First-principles data

Compound	Symmetry	Case	Method	r2SCAN+U four-phonon scattering fraction for heat-carrying modes at 300 K [%]	Thermal-conductivity-weighted median phonon mean free path Λ50 at 300 K (Boltzmann transport, r2SCAN with Hubbard U) [nm]
magnesium vanadium oxide Mg4VO5	#166	temperature: 300	r²SCAN+U	10.77	22.9